Formula & Case & Theory & Orientationally averaged static dielectric constant, clamped cell & Static dielectric tensor component ε$_{11}$ at fixed strain, with 1 along the long axis a & Static relative permittivity ε$_{r}$ along the b axis at constant strain & Clamped static relative permittivity along the polar axis c \\
\hline
Pca2₁ Hf$_{0.5}$Zr$_{0.5}$O$_{2}$ with 6.25% Yb on cation sites, compensated by vacancies on 1.56% of O sites & unstressed, disorder represented by a single Hf$_{15}$Zr$_{15}$Yb$_{2}$O$_{63}$ quasirandom cell & DFT (LDA) & 22.6 & 19.8 & 24.2 & 23.8 \\